Calculated properties

crystal  system  method  remark  result
amorphous indium gallium zinc oxide (In:Ga:Zn = 4:2:3 in atomic ratio) with interstitial hydrogen  model 3 (168 atoms/cell), Fermi level at E$_{C}$, reservoir ½H$_{2}$  HSE06 hybrid DFT  a learned potential made the glass; not checked against measurements; includes a lasting rearrangement of the glass  formation energy at the most stable site (charge -1, as a hydroxyl beside two trapped electrons) -0.68 eV
oxygen vacancy in amorphous gallium–zinc oxide (Ga:Zn atomic ratio 1:5)  model 2 (150 atoms/cell), Fermi level at E$_{C}$, reservoir ½O$_{2}$  r2SCAN meta-GGA  a learned potential made the glass; not checked against measurements; corrected for the glass's own relaxation  formation energy at the most stable site (charge 0) 2.66 eV
hydrogen interstitial in a-Ga$_{2}$O$_{3}$  model 3 (180 atoms/cell), Fermi level at E$_{C}$, reservoir ½H$_{2}$  HSE06 (relaxed in HSE06)  a learned potential made the glass; not checked against measurements; includes a lasting rearrangement of the glass  formation energy at the most stable site (charge -1, as a hydroxyl beside two trapped electrons) 0.05 eV
interstitial H in amorphous In-Zn oxide (In:Zn = 5:1)  174-atom sample no. 5, Fermi level at the conduction band minimum, against ½H2  HSE06 hybrid DFT  a learned potential made the glass; not checked against measurements; includes a lasting rearrangement of the glass  formation energy at the most stable site (charge -1, as a hydroxyl beside two trapped electrons) -0.13 eV
an O vacancy in amorphous In-Ga-Zn oxide (In:Ga:Zn = 2:3:1)  174-atom sample no. 8, Fermi level at the conduction band minimum, against ½O2  HSE06 hybrid DFT  a learned potential made the glass; not checked against measurements  formation energy at the most stable site (charge 0) 2.31 eV
amorphous indium gallium zinc oxide (In:Ga:Zn = 1:2:1 in atomic ratio) with interstitial hydrogen  model 2 (171 atoms/cell), Fermi level at E$_{C}$, reservoir ½H$_{2}$  HSE06 hybrid DFT  a learned potential made the glass; not checked against measurements  formation energy at the most stable site (charge +1) -0.98 eV; formation energy at the most stable site (charge -1, counting only the hydride at -1) 0.59 eV
hydrogen interstitial in a-InGaZnO$_{4}$  model 4 (168 atoms/cell), Fermi level at E$_{C}$, reservoir ½H$_{2}$  HSE06 hybrid DFT  a learned potential made the glass; not checked against measurements; includes a lasting rearrangement of the glass  formation energy at the most stable site (charge -1, as a hydroxyl beside two trapped electrons) 0.09 eV
oxygen vacancy in amorphous gallium–zinc oxide (Ga:Zn atomic ratio 5:1)  model 2 (174 atoms/cell), Fermi level at E$_{C}$, reservoir ½O$_{2}$  HSE06 (relaxed in HSE06)  a learned potential made the glass; not checked against measurements  formation energy at the most stable site (charge +2) 3.53 eV; formation energy at the most stable site (charge 0) 2.96 eV
amorphous indium gallium zinc oxide (In:Ga:Zn = 2:1:2 in atomic ratio) with interstitial hydrogen  model 6 (161 atoms/cell), Fermi level at E$_{C}$, reservoir ½H$_{2}$  HSE06 (relaxed in HSE06)  a learned potential made the glass; not checked against measurements  formation energy at the most stable site (charge -1, counting only the hydride at -1) 0.92 eV; formation energy at the most stable site (charge -1, as a hydroxyl beside two trapped electrons) -0.26 eV
amorphous indium gallium zinc oxide (In:Ga:Zn = 1:1:2 in atomic ratio) with interstitial hydrogen  model 6 (162 atoms/cell), Fermi level at E$_{C}$, reservoir ½H$_{2}$  HSE06 (relaxed in HSE06)  a learned potential made the glass; not checked against measurements; includes a lasting rearrangement of the glass  formation energy at the most stable site (charge -1, as a hydroxyl beside two trapped electrons) -0.03 eV
interstitial H in amorphous In-Ga-Zn oxide (In:Ga:Zn = 5:1:3)  168-atom sample no. 4, Fermi level at the conduction band minimum, against ½H2  r2SCAN meta-GGA  a learned potential made the glass; not checked against measurements  formation energy at the most stable site (charge +1) -1.49 eV; formation energy at the most stable site (charge -1, counting only the hydride at -1) 1.14 eV
amorphous indium gallium zinc oxide (In:Ga:Zn = 2:1:3 in atomic ratio) with interstitial hydrogen  model 4 (162 atoms/cell), Fermi level at E$_{C}$, reservoir ½H$_{2}$  HISS  a learned potential made the glass; not checked against measurements; the trap may ionise in a larger cell  formation energy at the most stable site (charge -1, as a hydroxyl beside two trapped electrons) -0.07 eV
oxygen vacancy in amorphous gallium–zinc oxide (Ga:Zn atomic ratio 1:1)  model 3 (162 atoms/cell), Fermi level at E$_{C}$, reservoir ½O$_{2}$  HSE06 (relaxed in HSE06)  a learned potential made the glass; not checked against measurements  formation energy at the most stable site (charge +2) 3.25 eV; formation energy at the most stable site (charge 0) 2.84 eV
interstitial H in amorphous In-Zn oxide (In:Zn = 1:2)  156-atom sample no. 4, Fermi level at the conduction band minimum, against ½H2  HSE06 (relaxed in HSE06)  a learned potential made the glass; not checked against measurements  formation energy at the most stable site (charge +1) -1.23 eV; formation energy at the most stable site (charge -1, counting only the hydride at -1) 0.96 eV
an O vacancy in amorphous In-Ga-Zn oxide (In:Ga:Zn = 1:3:6)  154-atom sample no. 4, Fermi level at the conduction band minimum, against ½O2  HSE06 (relaxed in HSE06)  a learned potential made the glass; not checked against measurements; corrected for the glass's own relaxation  formation energy at the most stable site (charge +2) 2.89 eV
interstitial H in amorphous In-Ga-Zn oxide (In:Ga:Zn = 1:1:4)  156-atom sample no. 6, Fermi level at the conduction band minimum, against ½H2  DD-PBE0  a learned potential made the glass; not checked against measurements  formation energy at the most stable site (charge +1) -0.63 eV; formation energy at the most stable site (charge -1, counting only the hydride at -1) 0.25 eV; formation energy at the most stable site (charge -1, as a hydroxyl beside two trapped electrons) 0.09 eV
oxygen vacancy in amorphous indium–zinc oxide (In:Zn atomic ratio 1:1)  model 3 (162 atoms/cell), Fermi level at E$_{C}$, reservoir ½O$_{2}$  DD-PBE0  a learned potential made the glass; not checked against measurements  formation energy at the most stable site (charge +2) 1.85 eV; formation energy at the most stable site (charge 0) 2.61 eV
interstitial H in amorphous Ga-Zn oxide (Ga:Zn = 2:1)  168-atom sample no. 4, Fermi level at the conduction band minimum, against ½H2  DD-PBE0  a learned potential made the glass; not checked against measurements; includes a lasting rearrangement of the glass  formation energy at the most stable site (charge -1, as a hydroxyl beside two trapped electrons) -0.49 eV
H at an interstitial site in amorphous Ga-Zn oxide (Ga:Zn = 1:2 at. ratio)  model 4 (156 atoms/cell), Fermi level at E$_{C}$, reservoir ½H$_{2}$  r2SCAN meta-GGA  a learned potential made the glass; not checked against measurements; the trap may ionise in a larger cell  formation energy at the most stable site (charge -1, as a hydroxyl beside two trapped electrons) 0.51 eV
O vacancy in a-In$_{2}$O$_{3}$  model 6 (180 atoms/cell), Fermi level at E$_{C}$, reservoir ½O$_{2}$  DD-PBE0  a learned potential made the glass; not checked against measurements  formation energy at the most stable site (charge 0) 2.43 eV
amorphous indium gallium tin oxide (In:Ga:Sn = 4:1:1 in atomic ratio) with interstitial hydrogen  model 1 (155 atoms/cell), Fermi level at E$_{C}$, reservoir ½H$_{2}$  DD-PBE0  a learned potential made the glass; not checked against measurements  formation energy at the most stable site (charge +1) -1.17 eV; formation energy at the most stable site (charge -1, counting only the hydride at -1) 0.84 eV; formation energy at the most stable site (charge -1, as a hydroxyl beside two trapped electrons) -0.30 eV
H at an interstitial site in amorphous In-Ga oxide (In:Ga = 1:5 at. ratio)  model 7 (180 atoms/cell), Fermi level at E$_{C}$, reservoir ½H$_{2}$  HISS  a learned potential made the glass; not checked against measurements; includes a lasting rearrangement of the glass  formation energy at the most stable site (charge -1, as a hydroxyl beside two trapped electrons) 0.00 eV
interstitial H in amorphous In-Zn oxide (In:Zn = 1:5)  150-atom sample no. 4, Fermi level at the conduction band minimum, against ½H2  HSE06 (relaxed in HSE06)  a learned potential made the glass; not checked against measurements; includes a lasting rearrangement of the glass  formation energy at the most stable site (charge -1, as a hydroxyl beside two trapped electrons) 0.41 eV
amorphous indium gallium zinc oxide (In:Ga:Zn = 2:1:1 in atomic ratio) with interstitial hydrogen  model 4 (171 atoms/cell), Fermi level at E$_{C}$, reservoir ½H$_{2}$  r2SCAN meta-GGA  a learned potential made the glass; not checked against measurements; includes a lasting rearrangement of the glass  formation energy at the most stable site (charge -1, as a hydroxyl beside two trapped electrons) 0.38 eV